Calculated properties

- RhTi2 in I4/mcm: DFT (PBE) net magnetization 0.00 Bohr magnetons per atom
- BeZrP in P6_3/mmc: r2SCAN meta-GGA ρ_calc 5.30 g/cm³, formation energy ΔEcp relative to the most competing phases 164 meV/atom, cohesive energy Ec 5.18 eV/atom, density of states at the Fermi level 0.47 per eV per atom
- pyrochlore Ti2Lu2O7: r2SCAN meta-GGA formation energy per atom -3.60 eV/atom
- Co4MnLa in Cmmm: DFT (PBE) net magnetization 1.49 Bohr magnetons per atom
- Mn7YO12 in Im-3: PBEsol, harmonic lowest non-acoustic phonon frequency at Γ using the PBEsol functional (negative values denote imaginary modes) 88 cm-1, GGA-PBEsol frequency of the top Gamma-point phonon excluding the LO shift 573 cm-1, PBEsol-calculated frequency of the lowest-lying cell-doubling phonon (negative for an unstable mode) 67 cm-1, largest imaginary phonon frequency from PBEsol (shown as negative, 0 if none) 0 cm-1, ω_max (PBEsol phonons) 573 cm-1, PBEsol mean phonon frequency ⟨ω⟩ 335 cm-1
- KGaO2 in Pna21: DFT (PBE) ρ_calc 3.65 g/cm³, formation energy ΔEcp relative to the most competing phases 6 meV/atom, cohesive energy Ec 4.26 eV/atom [expt.: KGaO2 (Pbca): density 3.78 g/cm³]
- NaCd2 in Fd-3m: r2SCAN meta-GGA calculated band gap Eg 0.00 eV
- KSi2N3 in Imm2: r²SCAN+rVV10 ρ_calc 3.42 g/cm³, formation energy ΔEcp relative to the most competing phases 49 meV/atom, cohesive energy Ec 5.31 eV/atom
- IrTeBr in P3m1: r²SCAN+D4 ρ_calc 8.55 g/cm³, formation energy ΔEcp relative to the most competing phases 38 meV/atom
- ZnCuBaAs2 in Cccm: r2SCAN meta-GGA ρ_calc 6.32 g/cm³, formation energy ΔEcp relative to the most competing phases 43 meV/atom, cohesive energy Ec 3.32 eV/atom, density of states at the Fermi level 0.42 per eV per atom
- BaHfB2O6 in P2_1/m: DFT (PBE) ρ_calc 5.76 g/cm³, formation energy ΔEcp relative to the most competing phases 63 meV/atom, cohesive energy Ec 6.85 eV/atom
- Hf2N in P42/mnm: r2SCAN meta-GGA volume per atom 15.4 Å³/atom
- OsBeSi in P4/nmm: r2SCAN meta-GGA formation energy per atom -0.34 eV/atom
- DyLiF4 in I4_1/a: r2SCAN meta-GGA formation energy per atom -4.08 eV/atom
- BeTi2Si2 in Immm: DFT (PBE) net magnetization 0.00 Bohr magnetons per atom
- La2O2Te in P-3m1: DFT (PBE) ρ_calc 6.38 g/cm³, cohesive energy Ec 6.33 eV/atom
- Sc2ClF5 in P2/m: r²SCAN+rVV10 modulus of rigidity (G) 18 GPa, E-modulus 47 GPa
- ReCrF7 in I4mm: r²SCAN+U volume per atom 13.0 Å³/atom
- CoTlCl3 in Pm-3m: r²SCAN+U formation energy per atom -1.10 eV/atom
- Fe3LiN in P4/mmm: r2SCAN meta-GGA formation energy per atom -0.01 eV/atom
- SnMg2SiP4 in I-42m: r²SCANh net magnetization 0.00 Bohr magnetons per atom
- SrNaAs in P-62m: HSE06 hybrid DFT calculated band gap Eg 1.55 eV
- Gd2Ag2Cd in P4/mbm: r2SCAN meta-GGA net magnetization 3.13 Bohr magnetons per atom
- KAu3S2 in P-3m1: r2SCAN meta-GGA net magnetization 0.00 Bohr magnetons per atom